O at the (11-24)[1-100] symmetric tilt grain boundary in hcp Ru, most stable site, one solute atom per 0.65 nm²
functional: r²SCAN
shortest O-Ru distance from the solute: 1.94 Å
Bader charge of the O solute: -0.99 e
Voronoi volume of the O solute: 10.8 Å³